Simulation summary

Q: What does HSE06 give for a CoAu₂CuSn₄(112̄0) slab (P3m1) (6.2 Å film)?
A: The workfunction is 4.35 eV.

Task: estimate the HSE06 result for a (112̄0) thin film of Ag₃Al (about 9 Å thick, with Mg for the outermost Ag) (remark: doubtful).
Answer: workfunction 3.23 eV

Task: estimate the TASK result for an isolated sheet of ScTe₃ (Cmcm) (2 layers) (remark: doubtful).
Answer: workfunction 4.50 eV

Q: What does PBEsol give for a Pt₄PdAu(110) slab (P4/mmm) (7.9 Å film)?
A: The workfunction is 5.63 eV.

Task: estimate the BEEF-vdW result for the (010) facet of uranium monosilicide (USi) (Pnma) (3.5 Å film).
Answer: workfunction 4.72 eV

Q: What does HSE12s+SOC give for a (110) film of ScPt2In (about 7 Å thick, with Al for the outermost In) (remark: doubtful)?
A: The workfunction is 4.39 eV.

Q: What does HSE06 give for a LaRhPdSbAs(100) slab (P4/nmm) (17.9 Å film)?
A: The workfunction is 4.21 eV.

Task: estimate the r2SCAN result for the (100) surface of FePt4 (I4/m) (6.1 Å film).
Answer: workfunction 5.08 eV

Q: What does r²SCAN+rVV10 give for an IrCo(112̄0) slab (P6̄m2) (7.9 Å film)?
A: The workfunction is 4.70 eV.

Q: What does LDA give for a Ti₂VIr₃(101) slab (P4/mmm) (11.0 Å film)?
A: The workfunction is 4.11 eV.

Task: estimate the SOGGA result for the (001) surface of RuP3 (P-1) (3.6 Å film).
Answer: workfunction 5.05 eV

Task: estimate the r2SCAN result for a (100) thin film of CaCu₉Cd₂ (about 8 Å thick, with Ag for the outermost Cd).
Answer: workfunction 4.45 eV

Q: What does PBEsol give for a Pd₃Au(100) slab (I4/mmm) (7.9 Å film)?
A: The workfunction is 5.32 eV.

Q: What does r2SCAN give for an ordered In₀.₅Ga₀.₅As(110) slab (Amm2) (8.7 Å film)?
A: The workfunction is 4.37 eV.

Task: estimate the PBEsol result for the (100) surface of IrCo7Ni2 (C2/m) (6.2 Å film).
Answer: workfunction 4.59 eV

Q: What does r2SCAN give for the (010) surface of MnCo2 (Cmcm) (6.3 Å film) (remark: doubtful)?
A: The workfunction is 4.63 eV.

Task: estimate the r2SCAN result for a Nb₂VMo(110) slab (Fm3̄m) (6.7 Å film).
Answer: workfunction 4.69 eV

Task: estimate the MGGAC result for a Ru₂NiAl₃(110) slab (P4/mmm) (4.2 Å film).
Answer: workfunction 4.82 eV

Task: estimate the PBEsol result for a MgZr₂As₂(100) slab (P4/mbm) (14.6 Å film).
Answer: workfunction 4.04 eV

Task: estimate the LDA result for a TiNbWAl(110) slab (F4̄3m) (4.5 Å film).
Answer: workfunction 3.96 eV

Q: What does r2SCAN give for a (001) film of MgScPt (about 8 Å thick (on the ordered crystal's own axes), with Hf for the outermost Sc)?
A: The workfunction is 3.88 eV.

Q: What does vdW-DF3-opt2 give for a Sc₂Ru₃Al(010) slab (Cmmm) (19.7 Å film)?
A: The workfunction is 4.40 eV.

Task: estimate the HSE06 result for a (110) thin film of Mg₂Sc₃Ni₂ (about 11 Å thick (on the ordered crystal's own axes), with Li for the outermost Mg) (remark: doubtful).
Answer: workfunction 3.35 eV

Task: estimate the HSE06 result for a BaPdInGa(112̄0) slab (R3m) (8.9 Å film).
Answer: workfunction 3.16 eV